Computed values

Bi2Sb2Te3 (R-3m)
functional: HSE06 hybrid DFT
computed energy separation between the highest filled and lowest empty states: 0.000 eV

LaZnPS (R-3m)
functional: HSE06 hybrid DFT
volume: 23.3 A^3/atom

ZnAl2O4 spinel (Fd-3m), Cd substituting for Al, 1 in 16
functional: r2SCAN meta-GGA
total spin moment per cell: 1 Bohr magnetons
max. atomic spin moment ms: 0.118 Bohr magnetons

AgInSeTe(11-20) (R3m, no. 160), d_slab = 8.9 Å
functional: DFT (PBEsol)
specific surface energy: 0.18 J m⁻²

InGaWO6 (P-421m), (100) surface, 4.7 Å film
functional: HISS+SOC
computed lowest direct bandgap: 4.579 eV

Ti3AlO (Cmcm)
functional: r²SCAN+D3(BJ)
formation energy per atom: -1.42 eV/atom

AgZn2BO4(100) (I-42m, no. 121), d_slab = 7.1 Å
functional: r2SCAN meta-GGA
mean nearest-neighbour (NN) spacing: 1.700 Å
slab thickness between the outermost nuclei: 6.429 Å
min. internuclear distance: 1.426 Å

In5Sn(10-10) (R32, no. 155), d_slab = 6.6 Å
functional: HSEsol
work function Φ: 4.07 eV

CuIn5S4Se4 (P-42m, no. 111), neutral selenium vacancy, simulation box of 28 atoms
functional: r2SCAN meta-GGA
average outward movement of the atoms coordinating the defect site: 0.141 Å
maximum change in position of a host atom: 1.632 Å

Pb3O4 (P42/mbc), Rh substituting for Pb (6-fold site), 1 in 12
functional: TM
total spin moment per cell: 0.998 Bohr magnetons
max. atomic spin moment ms: 0.549 Bohr magnetons

Cs2MgCdBi2 (P-4m2, no. 115), neutral cadmium-on-magnesium antisite defect, simulation box of 24 atoms
functional: r2SCAN meta-GGA
average outward movement of the atoms coordinating the defect site: 0.028 Å
maximum change in position of a host atom: 0.046 Å

MnHfF6 (R-3), Nb substituting for Hf, 1 in 4
functional: r2SCAN meta-GGA
total spin moment per cell: 21 Bohr magnetons
max. atomic spin moment ms: 4.446 Bohr magnetons

Ba2Sc2Sb2P(100) (I4/mmm, no. 139), d_slab = 4.9 Å
functional: DFT (PBEsol)
specific surface energy: 0.65 J m⁻²

MnPd4(110) (I4/m, no. 87), d_slab = 4.3 Å
functional: DFT (PBEsol)
remark: not the ground state
density of electronic states g(E) within roughly 0.2 eV on either side of the Fermi level: 1.308 states/eV per atom
spin polarisation near the Fermi level: 25.56 %
max. atomic spin moment ms: 3.983 Bohr magnetons

Y2RhAl4Ge2(001) (I4/mmm, no. 139), d_slab = 9.8 Å
functional: r²SCAN+rVV10
specific surface energy: 1.20 J m⁻²

Zn4S3Te(11-20) (R3m, no. 160), d_slab = 9.8 Å
functional: DFT (PBEsol)
specific surface energy: 0.33 J m⁻²

Co2AuSn4 (R-3m, no. 166)
functional: DFT (PBEsol)
density of electronic states g(E) within roughly 0.2 eV on either side of the Fermi level: 0.508 states/eV per atom
Voigt–Reuss–Hill shear modulus: 48.82 GPa
polycrystalline Young's modulus (Hill): 128.3 GPa
elastic modulus C11: 168.4 GPa
elastic modulus C12: 91.41 GPa
elastic modulus C13: 79.52 GPa

Cu3In2GaSe6 (C2, no. 5), substitutional cadmium on the copper site (site 2 of 4), 1-in-6 replacement
functional: r2SCAN meta-GGA
energy of substitution: 0.41 eV

hexagonal Cu3P, substitutional silicon on the phosphorus site, 1-in-6 replacement
functional: r2SCAN meta-GGA
density of electronic states g(E) within roughly 0.4 eV on either side of the Fermi level: 0.157 states/eV per atom

TiZnBi(001) (I4/mmm, no. 139), d_slab = 13.7 Å
functional: r2SCAN meta-GGA
work function Φ: 4.15 eV

RbSrCl2Br(101) (P4/mbm, no. 127), d_slab = 7.0 Å
functional: HSE06 hybrid DFT
mean nearest-neighbour (NN) spacing: 2.950 Å
slab thickness between the outermost nuclei: 6.339 Å
min. internuclear distance: 2.773 Å

Y2Pt3PdGe4 (P-4m2, no. 115), neutral germanium vacancy (site 3 of 3), simulation box of 30 atoms
functional: HSE06 hybrid DFT
density of electronic states g(E) within roughly 0.4 eV on either side of the Fermi level: 0.389 states/eV per atom

MoSi2 (Pnma, no. 62)
functional: DFT-LDA
density of electronic states g(E) within roughly 0.4 eV on either side of the Fermi level: 0.106 states/eV per atom

RbNaTeBr6 (P312), (11-20) surface, 14.7 Å film
functional: DFT (PBEsol)
specific surface energy: 0.20 J m⁻²

Ba3Mg2Al7 (C2/m, no. 12)
functional: HSE06 hybrid DFT
density of electronic states g(E) within roughly 0.4 eV on either side of the Fermi level: 0.380 states/eV per atom

TlF3 (Pnma), (010) surface, 3.5 Å film
functional: vdW-DF-cx
electron affinity: 6.91 eV

Au4Al(101) (I4/m, no. 87), d_slab = 11.6 Å
functional: r²SCAN+SOC
work function Φ: 4.92 eV

ZrNi4Ag (F-43m, no. 216), neutral silver-on-nickel antisite defect, 24-atom supercell, elemental reference states
functional: PET-OMat-S (machine-learned potential)
energy of formation: 1.12 eV

Ta2V2CN3(11-20) (P3m1, no. 156), d_slab = 7.8 Å
functional: r2SCAN meta-GGA
specific surface energy: 1.55 J m⁻²

MgAgBi(110) (F-43m, no. 216), d_slab = 21.1 Å
functional: HSE06 hybrid DFT
remark: doubtful: it includes the strain energy of another functional's geometry
specific surface energy: 0.52 J m⁻²

Ca5Zn2Al (Fmmm, no. 69), neutral zinc-on-aluminum antisite defect, simulation box of 32 atoms
functional: DFT (PBEsol)
density of electronic states g(E) within roughly 0.4 eV on either side of the Fermi level: 0.900 states/eV per atom

TiIrGe (P-6m2), Sb substituting for Ge, 1 in 12
functional: optB88-vdW
density of electronic states g(E) within roughly 0.4 eV on either side of the Fermi level: 0.644 states/eV per atom